Calculated properties

Sc2Fe3RuC2P2 in Cm; r2SCAN meta-GGA; average Fe nearest-neighbor distance: 1.743 angstrom; average Ru nearest-neighbor distance: 1.848 angstrom